DFT results

Task: estimate the r²SCAN result for TaScO4 (C2/c).
Answer: average electron effective mass 1.50 mₑ